Computed values

ωB97M-V/SMD//B3LYP-D4 with no outer waters gives the aqueous [Sn(OH)<sub>4</sub>(H<sub>2</sub>O)<sub>2</sub>] complex (distorted octahedral, singlet) a minimum Sn–OH Wiberg bond order of 0.59, a max Wiberg BO for Sn–hydroxo bonds of 0.61 and a Wiberg index of the tin–water bond of 0.26.
harmonic transition-state theory on r²SCAN+rVV10//rev-vdW-DF2 predicts that the reaction CH<sub>2</sub>CHCH<sub>2</sub>(a) → CH<sub>2</sub>CHCH(a) + H(a) on IrSi(011), Si termination, b < a < c axis convention (remark: the same calculation in rev-vdW-DF2 missed its lab check on barriers) has a log10(k<sub>1</sub>/s⁻¹), forward step, T = 200 °C of 1.7, a log10(k<sub>1</sub>/s⁻¹), forward step, T = 300 °C of 3.7, a log10(k<sub>1</sub>/s⁻¹), forward step, T = 400 °C of 5.0 and a log10 of the reverse reaction rate per site in s⁻¹ at unit coverages and 300 °C of 3.3.
r²SCAN+rVV10 predicts that the reaction [C4H9O3P]H* + HfCl4 → [C4H9O3P]HfCl3* + HCl at a full inhibitor layer of butylphosphonic acid (bound by BuPO3H2 + OH* → PC4H10O3* + H2O; 3.4 per nm²) on OH-terminated a-MoO<sub>3</sub> (4.1 OH/nm²) as a model for molybdenum native oxide (1.46 nm² cell) (remark: not checked against measurements; a structure isn't fully relaxed; from a constrained structure, not a true saddle; one patch of a glass that a learned potential made) has a surface reaction barrier starting from the adsorbed state of 0.42 eV.
transition-state theory on RPBE//r²SCAN+rVV10 predicts that the reaction SnH4(g) → SnH3* + H* (dissociative adsorption) at neighbouring atoms of two dimers in one row (bare Ge and bare Ge) on clean Si(001)-(2×1) (2.36 nm² cell) (remark: r2SCAN+rVV10 missed its lab check on barriers; a barrierless path may exist; a state with two lone dangling bonds may have a lower, spin-polarized form) has a log₁₀ of the rate of crossing the barrier from the gas, per free site, in s⁻¹, at p = 1 Torr and T = 400 °C of 0.4, a log₁₀ of the rate of crossing the barrier from the gas, per free site, in s⁻¹, at p = 1 Torr and T = 600 °C of 0.9, a log₁₀ of the rate of crossing the barrier from the gas, per free site, in s⁻¹, at p = 1 Torr and T = 800 °C of 1.2 and a log₁₀ of the rate of crossing the barrier from the gas, per free site, in s⁻¹, at p = 1 Torr and T = 1000 °C of 1.5.